First-principles data

We ran r2SCAN meta-GGA on Ca2PbSnSi2O10 [P21/m] and found that its magnetization M is 0.00 μB per atom.
When ErCl2 [R3m] is calculated with r2SCAN+D4 (remark: 4f moments left out), the magnetization M is 0.00 μB per atom.
When Lu7GeNb7WO32 [P2] is calculated with r2SCAN meta-GGA, the magnetization M is 0.00 μB per atom.
When Zn3Be9PoSe11 [P3m1] is calculated with r2SCANh, the magnetization M is 0.00 μB per atom.
When Ta3Ru8Sn5 [P4/mmm] is calculated with r2SCAN meta-GGA, the magnetization M is 0.00 μB per atom.
When CaTiTeO6 [Pna21] is calculated with r2SCAN meta-GGA, the magnetization M is 0.00 μB per atom.
We ran r2SCAN+rVV10 on Cu4MgBeSi2Te8 [P-4] and found that its magnetization M is 0.00 μB per atom.
When SrGa4Se7 [Pmn21] is calculated with r2SCAN+rVV10, the magnetization M is 0.00 μB per atom.
When LaGe2 [P6/mmm] is calculated with r2SCAN+rVV10, the magnetization M is 0.00 μB per atom.
When Nd8Al3N6 [P-3m1] is calculated with r2SCAN meta-GGA (remark: 4f moments left out), the magnetization M is 0.00 μB per atom.
When ScInAl2O6 [P21/m] is calculated with r2SCAN meta-GGA, the magnetization M is 0.00 μB per atom.
We ran HSE06+D3 on ScGaTeS2 [P-3m1] and found that its magnetization M is 0.00 μB per atom.
We ran r2SCAN+rVV10 on Zn2GaPN4 [I-4] and found that its magnetization M is 0.00 μB per atom.
When SrNbO3 [C2221] is calculated with r2SCAN meta-GGA, the magnetization M is 0.00 μB per atom.
When Lu2Si2O7 [P41212] is calculated with r2SCAN meta-GGA, the magnetization M is 0.00 μB per atom.
We ran r2SCAN+rVV10 on Cd2Be2TeSe3 [C2] and found that its magnetization M is 0.00 μB per atom.